compound & space group & system & functional & remark & result \\
\hline
AlB2-type vanadium diboride & - & H_i & revTPSS & in a cell of 18 atoms & binding energy (BE) of one additional H atom -2.22 eV; lattice volume expansion due to a single hydrogen interstitial 2.5 Å3 \\
kagome Fe3Sn2 & R-3m, #166 & H_i & r²SCAN & in a cell of 10 atoms & binding energy (BE) of one additional H atom -0.08 eV; lattice volume expansion due to a single hydrogen interstitial 1.1 Å3 \\
MgTa2N3 & P63/mcm & interstitial H & r²SCAN & - & binding energy (BE) of one additional H atom -1.43 eV; lattice volume expansion due to a single hydrogen interstitial 3.0 Å3; change in total magnetization of the cell upon insertion of one H atom 0.00 Bohr magnetons \\
Ni5RuPt5Cu & Pmmm, #47 & H_i & r²SCAN & - & binding energy (BE) of one additional H atom -0.19 eV; lattice volume expansion due to a single hydrogen interstitial 1.4 Å3; change in total magnetization of the cell upon insertion of one H atom -1.24 Bohr magnetons; total moment difference M_tot(host) − M_tot(host + one H atom) 1.24 Bohr magnetons \\
Co4Pt & I4/m, #87 & H_i & r²SCAN & - & binding energy (BE) of one additional H atom -0.43 eV; lattice volume expansion due to a single hydrogen interstitial 1.3 Å3; change in total magnetization of the cell upon insertion of one H atom -0.58 Bohr magnetons; total moment difference M_tot(host) − M_tot(host + one H atom) 0.58 Bohr magnetons \\
MoTc2Al & Fm-3m, #225 & H_i & r²SCAN & - & binding energy (BE) of one additional H atom -0.43 eV; lattice volume expansion due to a single hydrogen interstitial 3.0 Å3; change in total magnetization of the cell upon insertion of one H atom 0.00 Bohr magnetons \\
strontium tetraborate & C2, #5 & H_i & r²SCAN & - & binding energy (BE) of one additional H atom -3.35 eV; lattice volume expansion due to a single hydrogen interstitial 5.4 Å3; change in total magnetization of the cell upon insertion of one H atom 1 Bohr magnetons \\
Ac2InAlO6 & R-3, #148 & H_i & r²SCAN & - & binding energy (BE) of one additional H atom -3.05 eV; lattice volume expansion due to a single hydrogen interstitial 4.8 Å3; change in total magnetization of the cell upon insertion of one H atom 1 Bohr magnetons \\
ZnTe & F-43m & interstitial H & r2SCAN+rVV10 & - & binding energy (BE) of one additional H atom -2.03 eV; lattice volume expansion due to a single hydrogen interstitial 14.6 Å3; change in total magnetization of the cell upon insertion of one H atom 1 Bohr magnetons \\
tantalum diarsenide & C2/m, #12 & H_i & r²SCAN & - & binding energy (BE) of one additional H atom -0.92 eV; lattice volume expansion due to a single hydrogen interstitial 3.5 Å3; change in total magnetization of the cell upon insertion of one H atom 0.00 Bohr magnetons \\
Sc3B5O12 & Pmna, #53 & H_i & r²SCAN & - & binding energy (BE) of one additional H atom -2.13 eV; lattice volume expansion due to a single hydrogen interstitial 3.5 Å3; change in total magnetization of the cell upon insertion of one H atom 0.99 Bohr magnetons \\
CoNi2Al3Si4 & I4/mmm, #139 & H_i & r²SCAN & in a cell of 20 atoms & binding energy (BE) of one additional H atom -0.71 eV; lattice volume expansion due to a single hydrogen interstitial 3.3 Å3 \\
Ta2NbN3 & P-62m, #189 & H_i & r²SCAN & - & binding energy (BE) of one additional H atom -0.94 eV; lattice volume expansion due to a single hydrogen interstitial 2.5 Å3; change in total magnetization of the cell upon insertion of one H atom 0.00 Bohr magnetons \\
ThB2O5 & P3_121, #152 & H_i & r²SCAN & - & binding energy (BE) of one additional H atom -3.09 eV; lattice volume expansion due to a single hydrogen interstitial 3.4 Å3; change in total magnetization of the cell upon insertion of one H atom 1 Bohr magnetons \\
Al4Sb3As & I-42m, #121 & H_i & r2SCAN+rVV10 & - & binding energy (BE) of one additional H atom -1.30 eV; lattice volume expansion due to a single hydrogen interstitial -4.0 Å3; change in total magnetization of the cell upon insertion of one H atom 0.00 Bohr magnetons \\
tetragonal yttrium dicarbide & I4/mmm, #139 & H_i & r²SCAN & - & binding energy (BE) of one additional H atom -0.85 eV; lattice volume expansion due to a single hydrogen interstitial 1.2 Å3; change in total magnetization of the cell upon insertion of one H atom 0.00 Bohr magnetons \\
BaRh6SiAs3 & P-6m2, #187 & H_i & r²SCAN & - & binding energy (BE) of one additional H atom -0.62 eV; lattice volume expansion due to a single hydrogen interstitial 3.3 Å3; change in total magnetization of the cell upon insertion of one H atom 0.00 Bohr magnetons \\
Mo2GeSi3 & P4mm, #99 & H_i & r²SCAN & in a cell of 24 atoms & binding energy (BE) of one additional H atom -1.24 eV; lattice volume expansion due to a single hydrogen interstitial 3.1 Å3 \\
Ta4Co5Sb5 & I-4 & interstitial H & r²SCAN & - & binding energy (BE) of one additional H atom -1.02 eV; lattice volume expansion due to a single hydrogen interstitial 1.7 Å3; change in total magnetization of the cell upon insertion of one H atom 0.00 Bohr magnetons \\
Na3Pt4Ge4 & I-43m, #217 & H_i & r²SCAN & in a cell of 11 atoms & binding energy (BE) of one additional H atom -0.51 eV; lattice volume expansion due to a single hydrogen interstitial 3.4 Å3 \\
Lu3Co & Pnma & interstitial H & r²SCAN & - & binding energy (BE) of one additional H atom 0.92 eV; lattice volume expansion due to a single hydrogen interstitial 0.6 Å3; change in total magnetization of the cell upon insertion of one H atom 0.02 Bohr magnetons \\
Li6MgTe4 & P6_3mc, #186 & H_i & r²SCAN & - & binding energy (BE) of one additional H atom -1.58 eV; lattice volume expansion due to a single hydrogen interstitial 8.3 Å3; change in total magnetization of the cell upon insertion of one H atom 0.69 Bohr magnetons \\
CaPtIn4 & Cmcm, #63 & H_i & r²SCAN & - & binding energy (BE) of one additional H atom -0.32 eV; lattice volume expansion due to a single hydrogen interstitial 4.6 Å3; change in total magnetization of the cell upon insertion of one H atom 0.00 Bohr magnetons \\
WRu7 & P-6m2 & interstitial H & r²SCAN & - & binding energy (BE) of one additional H atom -0.04 eV; lattice volume expansion due to a single hydrogen interstitial 2.1 Å3; change in total magnetization of the cell upon insertion of one H atom 0.00 Bohr magnetons \\